Computed values

When GB diffusion of Bi in the Σ5 (210)[001] symmetric tilt GB of fcc Cu is calculated with DFT-r2SCAN (remark: this method missed its lab check), the vacancy-mediated migration barrier of substitutional Bi on Cu sites along [001], as an Bi–vacancy pair is 1.64 eV and the vacancy-mediated migration barrier of substitutional Bi on Cu sites along [1-20], as an Bi–vacancy pair is 1.88 eV.